Task: estimate the r2SCAN meta-GGA result for the (231) face of tetragonal AgO (remark: may be polar).
Answer: surface energy σ 0.9 J m-2

Q: What does r2SCAN meta-GGA give for the (130) face of Zn3Ti2GeN6 [Cm] (remark: may be polar)?
A: The surface energy σ is 1.7 J m-2.

Task: estimate the r2SCAN meta-GGA result for the (511) surface of LiLa4Ni [F-43m] (no spin).
Answer: surface energy σ 0.8 J m-2

Q: What does r2SCAN+rVV10 give for the (20-1) face of Hg2Cd2TeSe3 [C2]?
A: The surface energy σ is 0.4 J m-2.

Q: What does r2SCAN+rVV10 give for the (10-11) face of LaTaC2 [R-3m]?
A: The surface energy σ is 1.3 J m-2.

Task: estimate the r2SCAN meta-GGA result for the (100) face of Sr2AlNbO6 [Fm-3m].
Answer: surface energy σ 1.4 J m-2

Task: estimate the r2SCAN meta-GGA result for the (110) face of HoWO4Cl [C2/m].
Answer: surface energy σ 0.5 J m-2

Task: estimate the r2SCAN meta-GGA result for the (110) face of Al15Ti8IrO40 [P1].
Answer: surface energy σ 1.3 J m-2

Q: What does r2SCAN meta-GGA give for the (100) surface of LaLu(BO3)2 [P21/m] (remark: perhaps lowered by a distortion)?
A: The surface energy σ is 0.8 J m-2.

Q: What does r2SCAN meta-GGA give for the (210) face of MnFeCo2 [Fm-3m]?
A: The surface energy σ is 2.7 J m-2.

Task: estimate the r2SCAN meta-GGA result for the (11-23) face of Ti2Mo4CoAl [R-3m].
Answer: surface energy σ 2.7 J m-2

Q: What does r2SCAN+rVV10 give for the (10-1) surface of PbHg10RuSe4S8 [P1]?
A: The surface energy σ is 0.4 J m-2.

Task: estimate the r2SCAN meta-GGA result for the (02-21) face of BaMgO2 [P3121].
Answer: surface energy σ 1.1 J m-2

Task: estimate the r2SCAN meta-GGA result for the (0001) face of ScZrHg2B3 [P-3m1].
Answer: surface energy σ 0.3 J m-2

Task: estimate the r2SCAN+D4 result for the (0001) face of Al2TaS6 [P-31m].
Answer: surface energy σ 0.1 J m-2

Q: What does r2SCAN+rVV10 give for the (201) face of MgRhSb [Pnma]?
A: The surface energy σ is 1.1 J m-2.